CuZn3Sn2 (Pmm2) (+1% biaxial strain in the (100) plane) was studied in PBEsol (remark: doubtful), where its strain energy equals 1.200 meV/atom.
trigonal VTa$_{3}$Te$_{8}$ (P3m1) was studied in PBE+D3(BJ), where its mean density of states in a window of roughly ±0.4 eV centred on E$_{F}$ equals 0.670 states/eV per atom, its spin polarisation near the Fermi level equals -5.94 % and its largest atomic spin magnetic moment equals 0.805 Bohr magnetons.